Relaxed structures from a DFT study of an Al vacancy near the interface of SiO2 on the polar faces of Al0.25Ga0.75N

They can include metastable forms and reference structures, such as a clean host or a free molecule. Learned potentials proposed many of the starting structures, and made any amorphous part.

A periodic cell (Al19Ga59H6N75O73Si33, charge +1), relaxed in r2SCAN:
265
Lattice="11.4786 0 0 -0.4415 11.4701 0 0.8757 -0.6175 24.9292" pbc="T T T"
N 8.514 7.155 0.505
N 2.329 8.82 0.455
N 4.652 11.052 0.589
N 9.434 4.141 0.69
N 3.321 5.701 0.73
N 0.187 6.432 0.711
N 5.441 7.922 0.694
N 6.266 4.88 0.752
N 10.781 9.548 0.85
N 1.914 0.41 0.868
N 10.406 1.117 0.93
N 7.257 1.893 0.869
N 4.161 2.679 0.944
N 1.062 3.383 0.852
N 7.814 10.319 0.862
Ga 10.321 7.699 1.234
Ga 4.12 9.289 1.22
Ga 3.775 0.834 1.312
Ga 11.185 4.688 1.343
Ga 8.06 5.387 1.258
Ga 1.947 7.02 1.27
Ga 7.245 8.505 1.308
Al 1.082 10.056 1.272
Ga 6.82 0.075 1.35
Ga 9.049 2.377 1.403
Ga 2.815 3.958 1.428
Al 5.047 6.163 1.379
Al 9.52 10.843 1.441
Al 0.626 1.645 1.457
Ga 5.937 3.155 1.494
N 8.077 5.438 3.249
N 10.319 7.715 3.218
N 4.147 9.22 3.224
N 1.142 9.978 3.196
N 6.813 0.082 3.306
N 3.764 0.847 3.289
N 0.665 1.64 3.325
N 11.212 4.684 3.295
N 5.046 6.21 3.282
N 2.011 7.008 3.26
N 7.201 8.475 3.261
N 9.492 10.79 3.317
N 9.018 2.398 3.355
N 5.947 3.196 3.41
N 2.846 3.988 3.364
Ga 1.986 0.318 3.875
Ga 10.369 1.117 3.933
Ga 4.159 2.646 3.942
Ga 9.436 4.203 3.927
Al 6.361 4.967 3.913
Al 3.299 5.742 3.904
Ga 0.208 6.478 3.878
Ga 8.562 7.215 3.888
Al 5.464 7.983 3.862
Al 2.422 8.758 3.88
Ga 10.83 9.495 3.866
Ga 7.708 10.268 3.903
Ga 4.612 11.012 3.915
Ga 7.252 1.867 3.958
Ga 1.071 3.428 3.953
N 1.981 0.335 5.823
N 6.38 4.964 5.811
N 3.275 5.753 5.807
N 8.587 7.239 5.846
N 5.466 8.022 5.779
N 2.456 8.741 5.809
N 10.835 9.51 5.821
N 10.372 1.112 5.875
N 7.245 1.838 5.903
N 4.16 2.649 5.888
N 1.042 3.441 5.891
N 9.498 4.212 5.882
N 0.244 6.452 5.86
N 7.684 10.31 5.862
N 4.647 11.004 5.888
Al 1.985 6.993 6.428
Al 4.188 9.248 6.448
Ga 9.491 10.776 6.448
Al 6.822 0.08 6.461
Ga 3.74 0.836 6.468
Ga 0.671 1.618 6.484
Ga 9.034 2.397 6.454
Ga 5.946 3.182 6.477
Ga 2.829 3.962 6.458
Al 11.239 4.704 6.463
Ga 8.13 5.462 6.508
Ga 5.055 6.234 6.477
Ga 10.367 7.743 6.467
Ga 7.239 8.507 6.463
Ga 1.117 10.027 6.473
N 2.007 6.982 8.332
N 6.84 0.102 8.358
N 3.714 0.886 8.417
N 0.711 1.575 8.434
N 9.038 2.389 8.382
N 5.92 3.215 8.438
N 2.861 3.926 8.401
N 11.249 4.684 8.358
N 10.361 7.773 8.422
N 7.228 8.482 8.421
N 4.244 9.222 8.38
N 1.141 10.098 8.441
N 9.513 10.768 8.389
N 8.093 5.442 8.47
N 5.112 6.216 8.458
Al 4.167 2.666 8.926
Ga 10.371 1.101 8.981
Ga 7.262 1.903 9.011
Ga 1.088 3.39 9.046
Ga 9.48 4.172 9.012
Ga 3.325 5.7 9.042
Ga 0.219 6.482 8.973
Ga 2.456 8.773 9.012
Ga 7.733 10.278 8.988
Ga 4.619 11.045 8.994
Al 2.019 0.366 9.091
Al 6.37 4.943 9.117
Ga 8.595 7.242 9.081
Al 5.523 7.969 9.084
Ga 10.861 9.546 9.104
N 4.122 2.751 10.765
N 5.115 -0.192 10.882
N 10.347 1.129 10.886
N 9.499 4.107 10.933
N 0.245 6.505 10.907
N 2.258 8.686 10.906
N 7.77 10.293 10.917
N 2.043 0.413 11.046
N 7.316 1.941 10.966
N 1.033 3.318 10.997
N 3.271 5.721 11.036
N 8.633 7.23 11.031
N 5.683 7.808 10.976
N 6.379 4.902 11.092
N 10.89 9.6 11.088
Al 1.966 6.955 11.36
Ga 6.867 0.114 11.525
Ga 11.254 4.681 11.54
Ga 3.835 1.018 11.572
Al 0.591 1.542 11.604
Al 9.072 2.374 11.578
Ga 5.85 3.063 11.585
Ga 8.2 5.414 11.641
Ga 9.499 10.843 11.572
Ga 2.792 3.896 11.664
Ga 7.305 8.544 11.691
Ga 5.022 6.205 11.836
Ga 10.423 7.78 11.752
Ga 1.261 10.088 11.784
O 5.017 1.963 13.015
O 11.687 0.944 13.2
H 2.81 3.791 13.181
O 6.984 -0.009 13.289
O 9.31 2.123 13.266
O 11.389 5.172 13.277
H 10.512 7.843 13.282
O 8.702 5.227 13.356
O 7.537 8.921 13.45
O 1.774 9.815 13.498
O 4.962 6.05 13.647
O 9.062 11.028 13.821
Si 10.279 1.066 14.002
Si 7.454 10.404 14.073
Si 10.074 5.247 14.206
O 3.174 7.742 14.447
Si 5.138 2.284 14.636
O 6.325 3.421 14.706
Si 2.728 9.299 14.682
O 4.101 10.179 14.729
Si 4.037 6.438 14.923
O 3.677 2.771 15.124
O 10.132 4.005 15.215
O 2.912 5.282 15.207
O 10.054 6.568 15.165
O 5.534 1.019 15.536
O 10.603 1.465 15.53
O 6.699 10.38 15.518
O 1.105 3.264 15.696
Si 2.634 3.803 15.814
O 7.682 5.64 15.807
Si 5.149 10.883 15.751
Si 11.027 2.963 16.041
Si 7.038 4.131 15.998
O 1.973 9.387 16.104
O 4.908 6.681 16.316
Si 8.88 6.693 16.263
O 8.593 8.29 16.491
O 8.054 3.078 16.682
O 10.91 9.62 16.657
O 5.815 4.35 17.041
O 4.65 10.519 17.244
Si 0.909 9.325 17.297
Si 9.444 9.406 17.328
O 2.916 3.842 17.379
O 8.581 10.766 17.539
O 10.527 3.084 17.587
Si 5.479 5.829 17.617
O 9.371 6.176 17.717
Si 8.953 2.991 18.041
O 0.942 7.861 18.023
O 6.828 6.318 18.431
O 1.311 10.48 18.381
O 4.314 5.661 18.717
O 8.715 1.596 18.795
Si 3.077 4.609 18.77
O 9.818 8.951 18.845
Si 4.798 10.967 18.793
Si 8.366 0.029 18.855
Si 8.322 5.793 18.896
O 6.792 -0.163 18.983
O 8.449 4.177 19.04
O 4.399 0.867 19.054
O 1.761 5.494 19.084
Si 1.302 7.018 19.369
O 4.338 9.722 19.749
O 3.369 3.4 19.788
Si 1.593 -0.392 19.886
O 2.049 1.154 20.046
Si 3.542 1.821 20.063
O 2.526 7.787 20.091
Si 9.841 9.863 20.197
O 8.546 10.814 20.191
O 8.802 6.492 20.267
O 11.488 6.869 20.344
O 11.096 10.871 20.33
Si 3.209 9.098 20.738
O 2.083 10.249 20.917
Si 10.072 7.123 21.057
O 9.871 8.713 21.317
O 4.358 1.854 21.46
O 5.855 -0.266 22.061
O 3.662 8.668 22.251
Si 5.267 1.139 22.558
O 10.048 6.441 22.556
O 5.365 4.157 23.242
O 6.154 8.621 23.161
O 6.457 1.929 23.343
O 11.494 4.277 23.281
O 1.582 7.295 23.251
O 10.23 1.896 23.391
O 8.804 4.082 23.392
O 2.772 4.67 23.359
O 7.396 6.222 23.417
O 1.581 0.862 23.498
O 4.692 6.585 23.541
Ga 6.044 10.359 23.524
O 8.231 -0.577 23.577
O 8.719 8.306 23.623
Si 2.726 8.363 23.559
O 10.365 10.32 23.625
O 4.167 0.609 23.706
Ga 7.045 3.713 23.723
Ga 1.214 5.558 23.677
Si 8.95 6.72 23.702
O 2.015 9.837 23.713
Si 10.237 3.444 23.798
Si 6.158 7.222 23.846
Ga 11.314 0.566 23.869
Si 4.22 5.053 23.858
Si 2.747 -0.075 24.033
Si 8.89 9.84 24.015
H 8.105 1.244 24.772
H 1.966 2.758 24.755
H 11.6 9.024 24.758
H 5.123 2.102 24.859

A periodic cell (Al19Ga59H6N75O73Si33, charge -1), relaxed in r2SCAN:
265
Lattice="11.4786 0 0 -0.4415 11.4701 0 0.8757 -0.6175 24.9292" pbc="T T T"
N 2.328 8.821 0.447
N 8.514 7.154 0.499
N 4.651 11.05 0.578
N 9.434 4.139 0.676
N 6.266 4.878 0.74
N 3.321 5.699 0.718
N 0.187 6.43 0.702
N 5.442 7.921 0.686
N 1.062 3.38 0.84
N 10.781 9.548 0.839
N 1.912 0.408 0.859
N 10.406 1.116 0.918
N 7.257 1.891 0.857
N 4.162 2.678 0.936
N 7.814 10.319 0.85
Ga 10.322 7.697 1.237
Ga 4.121 9.29 1.222
Ga 3.774 0.834 1.312
Ga 11.184 4.684 1.341
Ga 8.058 5.384 1.258
Ga 1.948 7.017 1.271
Ga 7.245 8.505 1.31
Al 1.081 10.055 1.274
Ga 6.818 0.075 1.35
Ga 9.047 2.376 1.404
Ga 2.816 3.955 1.424
Al 5.047 6.159 1.376
Al 9.519 10.842 1.44
Al 0.624 1.644 1.455
Ga 5.937 3.153 1.493
N 8.076 5.435 3.238
N 2.011 7.004 3.249
N 10.317 7.711 3.209
N 4.146 9.218 3.215
N 1.142 9.974 3.188
N 6.812 0.08 3.295
N 3.765 0.844 3.279
N 0.665 1.636 3.314
N 9.017 2.395 3.343
N 11.21 4.68 3.282
N 5.045 6.207 3.272
N 7.2 8.473 3.253
N 9.491 10.786 3.306
N 5.947 3.194 3.4
N 2.845 3.986 3.352
Ga 1.987 0.317 3.878
Ga 10.368 1.114 3.937
Ga 4.16 2.644 3.947
Ga 9.435 4.199 3.931
Al 6.36 4.963 3.917
Al 3.299 5.738 3.906
Ga 0.206 6.471 3.882
Ga 8.56 7.21 3.891
Al 5.463 7.979 3.866
Al 2.422 8.753 3.882
Ga 10.828 9.492 3.87
Ga 7.706 10.267 3.909
Ga 4.612 11.011 3.922
Ga 7.251 1.866 3.964
Ga 1.071 3.425 3.953
N 1.982 0.329 5.814
N 6.378 4.961 5.804
N 3.274 5.748 5.799
N 0.242 6.443 5.848
N 8.583 7.234 5.837
N 5.464 8.019 5.771
N 2.457 8.733 5.798
N 10.833 9.504 5.812
N 10.371 1.107 5.865
N 7.242 1.835 5.892
N 4.159 2.645 5.878
N 1.041 3.436 5.879
N 9.495 4.209 5.873
N 7.681 10.306 5.854
N 4.647 11 5.879
Al 1.983 6.985 6.434
Al 6.821 0.079 6.471
Ga 3.74 0.833 6.481
Ga 0.672 1.611 6.486
Ga 9.031 2.391 6.461
Ga 5.945 3.177 6.489
Ga 2.826 3.955 6.466
Al 11.237 4.693 6.468
Ga 8.129 5.456 6.52
Ga 5.054 6.23 6.488
Ga 10.364 7.734 6.47
Ga 7.237 8.502 6.474
Al 4.187 9.245 6.462
Ga 1.119 10.021 6.477
Ga 9.489 10.771 6.455
N 6.839 0.103 8.35
N 1.998 6.971 8.323
N 3.713 0.883 8.416
N 0.711 1.568 8.425
N 9.033 2.385 8.375
N 5.917 3.214 8.437
N 2.858 3.917 8.396
N 11.244 4.669 8.35
N 10.355 7.76 8.41
N 7.221 8.479 8.417
N 4.243 9.219 8.372
N 1.144 10.089 8.427
N 9.511 10.76 8.387
N 8.089 5.438 8.47
N 5.109 6.215 8.455
Al 4.164 2.664 8.94
Ga 10.369 1.103 8.972
Ga 7.26 1.898 9.025
Ga 9.476 4.164 9.027
Ga 3.32 5.694 9.042
Ga 0.208 6.467 8.973
Ga 2.46 8.764 9.027
Ga 7.72 10.277 8.989
Ga 4.625 11.039 9.021
Al 2.017 0.354 9.09
Ga 1.084 3.381 9.057
Al 6.366 4.943 9.132
Ga 8.586 7.24 9.097
Al 5.513 7.974 9.101
Ga 10.867 9.529 9.092
N 4.122 2.741 10.773
N 5.129 -0.207 10.894
N 10.353 1.129 10.876
N 9.489 4.102 10.938
N 0.224 6.468 10.898
N 2.276 8.66 10.905
N 7.766 10.293 10.916
N 2.038 0.391 11.037
N 7.323 1.942 10.973
N 1.033 3.296 11.005
N 3.261 5.711 11.027
N 8.636 7.232 11.035
N 5.678 7.814 10.975
N 6.371 4.899 11.097
N 10.899 9.576 11.067
Al 1.945 6.948 11.311
Ga 6.86 0.114 11.534
Ga 3.842 0.992 11.532
Ga 11.249 4.665 11.542
Ga 9.515 10.825 11.469
Al 0.596 1.519 11.607
Al 9.076 2.368 11.577
Ga 5.853 3.056 11.578
Ga 8.207 5.408 11.644
Ga 2.792 3.887 11.66
Ga 10.424 7.76 11.746
Ga 7.304 8.536 11.69
Ga 5.02 6.213 11.814
Ga 1.284 10.048 11.758
O 5.036 1.984 13.031
O 11.673 0.921 13.204
H 2.817 3.799 13.18
O 6.996 0.006 13.304
O 9.31 2.106 13.269
O 11.388 5.128 13.291
H 10.556 7.842 13.266
O 8.685 5.258 13.374
O 7.527 8.931 13.454
O 1.755 9.816 13.502
O 4.948 6.07 13.642
O 9.047 11.025 13.948
Si 10.27 1.045 14.014
Si 7.456 10.412 14.085
Si 10.068 5.248 14.194
O 3.187 7.772 14.508
Si 5.147 2.299 14.636
O 6.329 3.442 14.733
Si 2.717 9.324 14.679
O 4.076 10.226 14.733
Si 4.048 6.456 14.926
O 3.686 2.784 15.142
O 10.102 4.023 15.241
O 2.922 5.304 15.233
O 10.066 6.565 15.178
O 10.62 1.484 15.534
O 6.678 10.372 15.528
O 5.542 1.043 15.559
O 1.103 3.297 15.702
Si 5.145 10.904 15.745
Si 2.638 3.818 15.812
O 7.684 5.644 15.854
Si 11.022 2.984 16.031
Si 7.045 4.133 16.02
O 1.967 9.427 16.112
O 4.93 6.679 16.325
Si 8.896 6.693 16.267
O 8.596 8.29 16.505
O 8.051 3.069 16.708
O 10.903 9.644 16.667
O 5.83 4.345 17.079
O 4.646 10.537 17.246
Si 0.905 9.35 17.296
Si 9.437 9.416 17.327
O 2.914 3.842 17.385
O 10.537 3.09 17.594
Si 5.489 5.832 17.626
O 8.568 10.773 17.55
O 9.383 6.193 17.735
Si 8.967 2.996 18.05
O 0.939 7.883 18.025
O 1.301 10.499 18.392
O 6.83 6.324 18.46
O 4.316 5.669 18.723
O 8.731 1.603 18.817
Si 3.078 4.618 18.766
O 9.817 8.967 18.848
Si 4.794 10.984 18.789
Si 8.362 0.04 18.864
Si 8.329 5.8 18.902
O 6.785 -0.138 18.996
O 4.389 0.881 19.056
O 8.466 4.185 19.051
O 1.763 5.509 19.078
Si 1.303 7.033 19.363
O 4.333 9.735 19.744
O 3.36 3.413 19.798
Si 1.59 -0.379 19.897
O 2.05 1.166 20.067
Si 3.544 1.835 20.073
O 2.527 7.8 20.086
Si 9.84 9.874 20.2
O 8.539 10.816 20.2
O 8.806 6.5 20.278
O 11.491 6.877 20.342
O 11.091 10.888 20.34
Si 3.211 9.109 20.738
O 2.079 10.254 20.921
Si 10.077 7.13 21.061
O 9.881 8.721 21.317
O 4.376 1.869 21.459
O 5.827 -0.28 22.06
O 3.664 8.664 22.244
Si 5.276 1.136 22.56
O 10.055 6.446 22.557
O 5.368 4.167 23.229
O 1.584 7.297 23.242
O 6.162 8.62 23.152
O 6.469 1.918 23.342
O 11.49 4.284 23.267
O 2.774 4.679 23.343
O 10.242 1.901 23.368
O 8.799 4.074 23.377
O 7.399 6.228 23.408
O 1.578 0.855 23.481
O 4.69 6.594 23.537
Ga 6.042 10.361 23.515
O 8.232 -0.58 23.56
O 8.727 8.309 23.612
Si 2.73 8.363 23.557
O 10.362 10.323 23.609
O 4.158 0.63 23.703
Ga 7.038 3.696 23.722
Ga 1.215 5.559 23.678
Si 8.951 6.722 23.701
O 2.024 9.839 23.698
Si 10.236 3.446 23.788
Si 4.224 5.056 23.849
Si 6.159 7.224 23.842
Ga 11.313 0.568 23.869
Si 2.748 -0.072 24.027
Si 8.89 9.842 24.008
H 1.967 2.754 24.744
H 11.602 9.022 24.748
H 8.098 1.243 24.761
H 5.126 2.098 24.851

A periodic cell (Al19Ga59H6N75O73Si33, charge +3), relaxed in r2SCAN:
265
Lattice="11.4786 0 0 -0.4415 11.4701 0 0.8757 -0.6175 24.9292" pbc="T T T"
N 8.477 7.175 0.496
N 2.288 8.836 0.467
N 4.61 11.061 0.596
N 9.389 4.16 0.701
N 3.277 5.721 0.741
N 0.145 6.448 0.719
N 5.403 7.933 0.701
N 6.221 4.899 0.763
N 1.861 0.42 0.89
N 10.359 1.137 0.941
N 7.209 1.914 0.877
N 1.016 3.402 0.861
N 10.739 9.561 0.857
N 7.774 10.322 0.857
N 4.112 2.708 0.956
Ga 8.012 5.406 1.244
Ga 10.275 7.711 1.22
Ga 4.078 9.302 1.208
Ga 6.781 0.089 1.323
Ga 3.731 0.859 1.282
Ga 11.137 4.703 1.34
Ga 1.903 7.035 1.263
Ga 7.204 8.514 1.295
Al 1.037 10.069 1.27
Ga 9 2.395 1.403
Ga 2.765 3.979 1.43
Al 5.001 6.176 1.38
Al 9.476 10.859 1.429
Al 0.576 1.666 1.458
Ga 5.888 3.175 1.498
N 10.265 7.725 3.222
N 1.085 9.992 3.215
N 6.765 0.101 3.292
N 3.709 0.878 3.284
N 0.612 1.664 3.335
N 11.156 4.698 3.305
N 8.018 5.453 3.258
N 4.987 6.225 3.302
N 1.954 7.018 3.281
N 7.148 8.487 3.272
N 4.091 9.233 3.254
N 9.44 10.804 3.316
N 8.961 2.414 3.367
N 5.884 3.215 3.424
N 2.787 4.005 3.378
Ga 1.937 0.346 3.846
Ga 10.766 9.503 3.845
Ga 10.316 1.133 3.917
Ga 7.188 1.886 3.941
Ga 4.098 2.67 3.95
Ga 9.38 4.221 3.919
Al 6.303 4.979 3.911
Al 3.24 5.751 3.901
Ga 0.148 6.485 3.867
Ga 8.511 7.222 3.871
Al 5.412 7.991 3.851
Al 2.359 8.765 3.867
Ga 7.652 10.289 3.873
Ga 4.559 11.05 3.873
Ga 1.016 3.451 3.957
N 1.924 0.362 5.816
N 6.303 4.976 5.836
N 3.207 5.756 5.833
N 5.407 8.024 5.819
N 10.755 9.51 5.827
N 10.317 1.121 5.878
N 7.164 1.857 5.891
N 4.085 2.678 5.922
N 0.981 3.468 5.916
N 9.427 4.233 5.895
N 0.175 6.452 5.879
N 8.534 7.242 5.852
N 2.374 8.743 5.851
N 7.619 10.327 5.854
N 4.583 11.047 5.856
Al 4.128 9.309 6.341
Al 6.753 0.105 6.435
Ga 8.953 2.405 6.399
Al 1.903 6.964 6.409
Ga 7.213 8.524 6.402
Ga 1.019 10.076 6.396
Ga 9.421 10.79 6.423
Ga 3.677 0.862 6.472
Ga 0.618 1.644 6.461
Ga 5.877 3.187 6.495
Ga 2.756 3.975 6.506
Al 11.164 4.71 6.478
Ga 8.056 5.471 6.502
Ga 4.971 6.214 6.463
Ga 10.308 7.735 6.466
N 6.765 0.103 8.331
N 8.941 2.384 8.323
N 4.152 9.289 8.284
N 3.636 0.907 8.434
N 0.664 1.596 8.434
N 11.156 4.694 8.401
N 1.928 6.977 8.385
N 7.165 8.485 8.415
N 1.069 10.115 8.437
N 9.445 10.764 8.4
N 5.843 3.234 8.484
N 2.774 3.976 8.49
N 7.986 5.462 8.491
N 10.293 7.754 8.451
N 5.005 6.247 8.585
Ga 2.372 8.788 8.579
Al 5.421 8.035 8.707
Ga 10.307 1.148 8.859
Ga 9.353 4.148 8.948
Ga 7.633 10.292 8.933
Ga 7.195 1.887 9.004
Al 4.082 2.685 8.958
Ga 0.148 6.476 9.04
Ga 10.809 9.522 9.05
Ga 4.562 11.106 9.027
Al 1.953 0.377 9.105
Ga 0.992 3.405 9.071
Ga 8.516 7.235 9.075
Al 6.287 4.949 9.167
Ga 3.21 5.729 9.21
N 10.296 1.164 10.768
N 4.05 2.699 10.804
N 9.283 4.006 10.86
N 5.069 8.503 10.905
N 7.703 10.261 10.893
N 4.594 11.084 10.909
N 7.266 1.835 10.959
N 0.181 6.45 10.973
N 1.945 0.424 11.076
N 0.866 3.333 11.106
N 8.573 7.191 11.06
N 10.852 9.574 11.051
N 6.314 4.881 11.23
Ga 9.47 10.87 11.184
N 3.125 5.692 11.278
Ga 3.823 0.894 11.492
Al 8.983 2.275 11.546
Ga 10.96 4.648 11.489
Ga 6.739 0.049 11.564
Al 0.466 1.532 11.569
Ga 5.832 2.934 11.566
Ga 2.688 3.687 11.732
Ga 8.217 5.374 11.668
Ga 10.433 7.746 11.764
N 4.769 8.114 11.894
Ga 7.768 8.655 11.868
Al 1.6 6.317 12.141
Ga 4.829 5.641 12.176
Ga 0.78 10.428 12.158
O 9.823 5.347 12.939
O 11.564 0.43 13.04
O 5.105 1.903 13.008
O 9.437 1.947 13.197
O 1.835 9.377 13.197
O 7.037 -0.09 13.312
H 2.754 3.607 13.258
H 10.426 8.032 13.272
O 0.814 5.746 13.552
O 7.501 8.852 13.589
O 5.061 5.896 13.908
Si 10.241 0.843 14.058
Si 10.832 5.482 14.242
Si 7.38 10.355 14.248
O 8.936 10.954 14.333
O 3.319 7.702 14.522
Si 5.324 2.264 14.596
O 6.56 3.359 14.583
Si 2.702 9.211 14.606
O 3.919 10.288 14.667
O 10.729 4.075 14.987
O 3.938 2.894 15.099
Si 4.108 6.415 15.141
O 10.354 6.664 15.206
O 10.862 1.469 15.391
O 2.972 5.293 15.435
O 5.616 1 15.53
O 7.942 5.605 15.501
O 6.466 10.208 15.575
O 1.423 3.066 15.789
Si 4.99 10.879 15.771
Si 2.875 3.748 15.942
Si 7.243 4.144 15.853
O 1.825 9.347 15.929
Si 11.31 2.924 15.967
Si 9.04 6.659 16.163
O 8.629 8.22 16.37
O 8.304 3.126 16.509
O 4.994 6.721 16.479
O 10.886 9.622 16.619
O 6.032 4.397 16.893
Si 0.887 9.331 17.244
Si 9.414 9.36 17.248
O 4.419 10.587 17.245
O 8.516 10.695 17.412
O 10.694 3.065 17.459
O 3.209 3.706 17.487
O 9.487 6.096 17.604
Si 5.638 5.771 17.678
Si 9.119 2.95 17.917
O 0.973 7.89 18.001
O 1.342 10.511 18.272
O 7.007 6.267 18.409
O 8.816 1.537 18.603
Si 8.343 -0.001 18.725
Si 5.181 -0.426 18.784
O 6.754 -0.101 18.801
Si 3.197 4.574 18.84
O 4.537 5.5 18.816
Si 8.498 5.722 18.841
O 9.742 8.876 18.759
O 8.615 4.104 18.944
O 1.9 5.536 18.93
O 4.397 0.961 19.101
Si 1.399 7.029 19.324
Si 1.558 -0.417 19.803
O 4.334 9.812 19.771
O 3.258 3.42 19.944
O 2.017 1.116 20.041
O 2.656 7.767 20.016
Si 3.484 1.831 20.14
Si 9.795 9.82 20.094
O 8.483 10.758 20.067
O 11.035 10.852 20.145
O 8.983 6.4 20.205
O 11.619 6.862 20.349
Si 3.211 9.114 20.719
O 1.982 10.164 20.839
Si 10.179 7.105 21.042
O 9.907 8.695 21.237
O 4.274 1.847 21.544
O 5.808 -0.249 22.066
O 3.626 8.7 22.246
Si 5.237 1.143 22.604
O 10.072 6.463 22.555
O 5.337 4.194 23.244
O 6.135 8.635 23.167
O 11.463 4.282 23.296
O 1.552 7.308 23.251
O 6.421 1.938 23.388
O 10.181 1.912 23.404
O 8.766 4.112 23.406
O 2.736 4.686 23.369
O 7.376 6.251 23.406
O 1.55 0.884 23.514
Ga 6.015 10.373 23.507
O 8.2 -0.558 23.591
O 4.649 6.617 23.555
O 8.72 8.328 23.584
Si 2.692 8.381 23.551
O 10.339 10.342 23.631
Ga 7.003 3.717 23.723
Ga 1.179 5.571 23.677
Si 8.935 6.74 23.675
O 1.975 9.85 23.721
O 4.146 0.597 23.765
Si 10.196 3.461 23.804
Si 6.128 7.234 23.841
Ga 11.278 0.592 23.872
Si 4.186 5.076 23.856
Si 8.862 9.855 24.005
Si 2.707 -0.064 24.051
H 8.05 1.279 24.779
H 1.923 2.777 24.764
H 11.562 9.039 24.764
H 5.087 2.146 24.87
